Simulation summary

NiAsSe (P213), r2SCAN structure
functional: LAK
ballistic conductance per area (across the (001) plane): 0.481 ×10¹⁵ S/m²
ballistic conductance per area (across the (110) plane): 0.435 ×10¹⁵ S/m²
ballistic conductance per area (across the (111) plane): 0.444 ×10¹⁵ S/m²

gas-phase dissociative ionization e⁻ + Ta(NtBu)H2 → TaH2 + NtBu⁺ (rearranged) + 2 e⁻
functional: ωB97M-V//ωB97X-D3(BJ)
remark: not checked against measurements; unsure, as CCSD(T) disagrees; a ground state's spin is unsure
thermochemical threshold energy at 0 K: 12.31 eV

amorphous Ga2O3, O atom (bonded to 4 Ga; 3.90 Å from the defect) at interstitial H (charge +1; as a hydroxyl; nearest metals Ga at 2.5 Å, Ga at 2.6 Å, Ga at 2.9 Å, Ga at 3.0 Å and Ga at 3.3 Å)
functional: HSE06 on r²SCAN geometries
remark: such values missed their lab check; a learned potential made the glass
quadrupole coupling C_Q of ¹⁷O: 3.23 MHz

α-cristobalite SiO2(101) with 4.9 single silanols per nm², then modified (added HCl: 0.6 per nm²), recoil ejection of Cl from the surface, PKA: Cl with 1 Cl–Si bond to the surface, depth from topmost atom: 1.59 Å, E_PKA = 6.793 eV, direction: outward normal, cell: 1.63 nm², temperature: 0 K, one trajectory
functional: r²SCAN molecular dynamics
greatest force pulling the Cl back: 3.32 eV/Å
rise of the Cl at the greatest force: 0.60 Å
angle of its flight from the normal (as the Cl comes clear): 11 degrees
kinetic energy of its lateral motion (as the Cl comes clear): 0.03 eV
kinetic energy of the slab (as the Cl comes clear): 0.48 eV
largest displacement in the slab (as the Cl comes clear): 1.91 Å

dissociation of adsorbed Cp into adsorbed cyclo[CCHCHCHCH] and an adsorbed H atom on the Al-terminated RuAl(100) surface
functional: RPBE//rev-vdW-DF2
remark: not checked against measurements
reaction energy (each species adsorbed separately): 0.44 eV

(Zn, W) co-doped layered hexagonal AlN with 25% Zn and 8.33% W on the cation sites, layers held flat, relaxed lattice parameters and positions (zero stress), one Al32Zn12W4N48 SQS, no configurational averaging
functional: r²SCAN+rVV10
remark: an electronic state is unsure
effective coordination number of N: 4.2
mean bond length of N: 1.961 Å

amorphous In2O3 (a-In2O3), O atom (bonded to 3 In at 2.09 to 2.15 Å) (the higher in coupling of 2 such), quenched sample no. 2, free of defects
functional: HSE06 on r²SCAN geometries
remark: such values missed their lab check; a learned potential made the glass
quadrupole coupling C_Q of ¹⁷O: 4.86 MHz

adlayer of MeCp on Al/Sc-terminated Al3Sc(111), surface cell area 2.03 nm²
functional: rev-vdW-DF2
remark: the surface itself rearranges
work function (2.5 per nm²): 3.78 eV
mean Bader charge per adsorbate (2.5 per nm²): -0.64 e
work function (3.0 per nm²): 3.78 eV
mean Bader charge per adsorbate (3.0 per nm²): -0.64 e
work function (3.4 per nm²): 3.50 eV
mean Bader charge per adsorbate (3.4 per nm²): -0.70 e

the reaction CH3CH2CH2CH2* → CH3CH2CHCH2* + H* on Rh(111)
functional: r²SCAN+rVV10//rev-vdW-DF2
remark: not checked against measurements; the slab's lower magnetic state isn't used
reaction energy (each species adsorbed separately): -0.50 eV

Si (Fd-3m), recoiling Si atom, bonded to 4 Si, 144-atom cell at 0 K, kicked along [-0.46 -1 -0.53], 60° from pointing at a bonded neighbour, on a line that passes 0.8 Å from the Si atom 4.4 Å ahead, one trajectory after a recoil of 13.1 eV
functional: PBEsol on r²SCAN geometries
remark: not checked against measurements
potential energy over the perfect crystal's (at the trajectory's highest frame): 9.52 eV

NH2⁻ formation from AlCl(NH2)2 by gas-phase DEA with loss of neutral AlCl(NH2)
functional: PBE0-D3(BJ)//ωB97X-D3(BJ)
remark: not checked against measurements
thermochemical threshold energy at 0 K: 3.83 eV

trigonal Te (P3121), substitutional S dopant (S_Te), μi = μi(pure element) for every species
functional: HSE
remark: an unsure finite-size correction; not checked against measurements
formation energy with Fermi level in mid gap: 0.29 eV
most stable charge with Fermi level in mid gap: 0.00 e
formation energy with Fermi level at valence band top (charge 0): 0.29 eV

alpha-Al2O3, Pd at an interstitial site (Pd_i)
functional: DD-RSH-CAM
distance from the Pd atom to its nearest neighbour, O (charge +2): 2.07 Å
distance from the Pd atom to its nearest neighbour, O (charge +1): 2.07 Å
distance from the Pd atom to its nearest neighbour, O (charge 0): 2.04 Å
distance from the Pd atom to its nearest neighbour, Al (charge -2): 2.18 Å

ZrO2, polar orthorhombic phase (Pca21), (001) film, -1% epitaxial strain
functional: r²SCAN+rVV10
remark: not checked against measurements
calculated band gap: 4.39 eV

gaseous Cr(CO)5(SMe2)
functional: PBE0-D3(BJ)
dipole moment: 5.25 D
HOMO energy: -6.44 eV
calculated HOMO-LUMO gap: 4.96 eV
zero-point energy: 319.0 kJ/mol
standard entropy at 298 K: 544 J/(mol K)
harmonic wavenumber of the strongest infrared band: 2057 cm-1

PbPdCa (P-62m), structure optimized with r2SCAN
functional: LAK + Boltzmann transport with a constant mean free path
remark: the same calculation in r2SCAN missed its lab check
apparent carrier density from the size of the mean Hall coefficient at 295 K: 1.29 ×10²² cm⁻³
Hall mobility at 295 K per nm of mean free path: 2.33 cm²/(V s)